HSEsol predicts that Ge7 Si2 Sn2 in P4_2/ncm has a magnetization M of 0.00 Bohr magnetons per atom.